First-principles data

r2SCAN on HSE06 geometries run on alpha-quartz silicon(IV) oxide [P3221, #154], N_O, charge +1, spin 1, about C1 symmetry, nucleus: Si with 3 O at 1.58 to 1.59 Å and 1 N at 1.80 Å, 1.8 Å from the atom with the most spin (remark: HSE06, which gave the structure, may spread the hole too far) finished: Voronoi atomic spin population ρ = -0.011 electrons